Within RPBE against the same structure, ZrPtGe (space group Pnma) (compare: structure) is found to have a relative energy ΔE_RPBE with respect to the trial's reported lower-energy structure of 30 meV/atom.
Within RPBE against the same structure, PtGa (space group P213) (compare: structure) is found to have a relative energy ΔE_RPBE with respect to the trial's reported lower-energy structure of 32 meV/atom.
Ba(OH)2 (space group No. 5) (compare: structure) was studied in RPBE against the same structure, where its relative energy ΔE_RPBE with respect to the trial's reported lower-energy structure equals -23 meV/atom.